Simulation summary

We ran ωB97M-V/SMD//B3LYP-D4 on the second transition state in the aqueous cleavage of the Sc-N bond of ScF2(H2O)-NHSc(OH)2(H2O) (a cluster model of ScN) by H2O2 (keeping its O-O bond) (3 further explicit waters, etchant at 1 mol/L, a path on which the metal first binds the new group; at this point: Sc-N breaks and H transfer) and found that its Sc-N Wiberg bond order (bond to the leaving group) is 0.13, its intrinsic atomic orbital charge on the central Sc is 1.47 e and its intrinsic atomic orbital charge on the leaving N is -0.99 e.
We ran ωB97M-V/SMD//B3LYP-D4 on the intermediate in the aqueous cleavage of the Sc-N bond of ScCl2(H2O)-NHSc(OH)2(H2O) (a cluster model of ScN) by HF with H3O⁺ (3 further explicit waters, etchant at 1 mol/L, its parts already together, a path on which the metal first binds the new group; at this point: with the bond whole and a new group other than water on the metal) and found that its Sc-N Wiberg bond order (bond to the leaving group) is 0.47, its intrinsic atomic orbital charge on the central Sc is 1.20 e, its intrinsic atomic orbital charge on the leaving N is -0.99 e and its Sc-F Wiberg bond order (new bond) is 0.52.